First-principles data

Compound	Symmetry	System	Theory	Remark	Result
HfZrO4	Pc	Co on Hf's site, net spin 4 μB at charge -1 and 3 μB at charge -2	HISS	such values missed their lab check	E_em^vert (e⁻ capture, initial q = -1) 3.03 eV; vertical optical ionization energy, electron to the conduction band, initial charge state -2 5.37 eV
Si	-	pair made of H at an interstitial site and a lattice vacancy, net spin 0 μB at charge +1 and 1 μB at charge 0	HSE06	such energies were too low in their lab check	E_em^vert (e⁻ capture, initial q = +1) 0.79 eV; vertical optical ionization energy, electron to the conduction band, initial charge state 0 1.10 eV; vertical photoionization energy for hole emission from charge state +1 0.35 eV
4H-SiC	-	Mg-on-Si substitution, on the quasi-cubic site of Si, net spin 3 μB at charge +1 and 2 μB at charge 0	r2SCAN	such energies were too low in their lab check	E_em^vert (e⁻ capture, initial q = +1) 2.37 eV; vertical photoionization energy for hole emission from charge state +1 0.24 eV
MgO	Fm-3m	P on O's site, net spin 0 μB at charge +3 and 1 μB at charge +2	HISS	it has rearranged away from the named sites; a lower electronic state was found; one charge is never the lowest (negative U); such values missed their lab check	E_em^vert (e⁻ capture, initial q = +3) 1.53 eV; vertical photoionization energy for hole emission from charge state +3 6.28 eV
hexagonal La2O3	P-3m1	Al on La's site, net spin 1 μB at charge +1 and 0 μB at charge 0	HISS	such values missed their lab check	E_em^vert (e⁻ capture, initial q = +1) 3.36 eV; vertical optical ionization energy, electron to the conduction band, initial charge state 0 5.79 eV
diamond-cubic Ge	Fd-3m	Mn on Ge's site, net spin 3 μB at charge 0 and 4 μB at charge -1	HSE06	may be a broken-symmetry spin state; such energies were too low in their lab check	E_em^vert (e⁻ capture, initial q = 0) 0.55 eV; vertical optical ionization energy, electron to the conduction band, initial charge state -1 0.64 eV; E_em for hole capture at q = -1 (vertical, if radiative) 0.15 eV; vertical photoionization energy for hole emission from charge state 0 0.24 eV
m-HfO2	-	Nb-on-Hf substitution, net spin 0 μB at charge +1 and 1 μB at charge 0	HSE06	the host also self-traps holes; such energies were too low in their lab check	E_em for hole capture at q = 0 (vertical, if radiative) 2.84 eV; vertical photoionization energy for hole emission from charge state +1 4.69 eV
monoclinic Ga2O3	-	As-on-O substitution, on the O site with 3 Ga neighbours at a mean 1.91 Å, net spin 1 μB at charge 0 and 0 μB at charge -1	HISS	one charge is never the lowest (negative U); the host also self-traps holes; such values missed their lab check	E_em for hole capture at q = -1 (vertical, if radiative) 2.44 eV; vertical photoionization energy for hole emission from charge state 0 4.81 eV
quartz (SiO2)	P3221	Zn-on-Si substitution, net spin 1 μB at charge +1 and 0 μB at charge 0, in a metastable form at charge +1	HSE06	it has rearranged away from the named sites; the same atoms are lower as another defect; such energies were too low in their lab check	E_em^vert (e⁻ capture, initial q = +1) 5.33 eV; vertical photoionization energy for hole emission from charge state +1 2.49 eV
beta-Si3N4	-	Mn-on-Si substitution, net spin 4 μB at charge -1 and 5 μB at charge -2	HISS	such values missed their lab check	E_em^vert (e⁻ capture, initial q = -1) 2.60 eV; vertical optical ionization energy, electron to the conduction band, initial charge state -2 4.39 eV; E_em for hole capture at q = -2 (vertical, if radiative) 2.23 eV; vertical photoionization energy for hole emission from charge state -1 4.03 eV
wurtzite GaN	P63mc	Mn on Ga's site, net spin 3 μB at charge +1 and 4 μB at charge 0	r2SCAN	such energies were too low in their lab check	E_em^vert (e⁻ capture, initial q = +1) 0.92 eV; vertical optical ionization energy, electron to the conduction band, initial charge state 0 2.09 eV; E_em for hole capture at q = 0 (vertical, if radiative) 0.27 eV; vertical photoionization energy for hole emission from charge state +1 1.44 eV
zinc-blende SiGe	F-43m	Pt on Si's site, an ordered alloy, net spin 1 μB at charge +1 and 2 μB at charge 0	HISS	the same atoms are lower as another defect; the spin is unsure; such values missed their lab check	E_em^vert (e⁻ capture, initial q = +1) 0.81 eV; vertical optical ionization energy, electron to the conduction band, initial charge state 0 1.07 eV; E_em for hole capture at q = 0 (vertical, if radiative) 0.28 eV; vertical photoionization energy for hole emission from charge state +1 0.54 eV